With r²SCAN, we obtain for Sc5Bi3 (P63/mcm) a bismuth electric field gradient (Vzz) of 17.7 ×10²¹ V/m², an EFG asymmetry parameter η at the Bi site of 0.36, an abs(CQ) for Bi of 181 MHz and a highest pure quadrupole resonance frequency of bismuth of 29.8 MHz.

With r²SCAN, we obtain for TaNb2As (I-4) a tantalum electric field gradient (Vzz) of -22.8 ×10²¹ V/m², an EFG asymmetry parameter η at the Ta site of 0.08, an abs(CQ) for Ta of 1745 MHz, a highest pure quadrupole resonance frequency of tantalum of 374 MHz, an arsenic electric field gradient (Vzz) of 6.39 ×10²¹ V/m² and an EFG asymmetry parameter η at the As site of 0.56.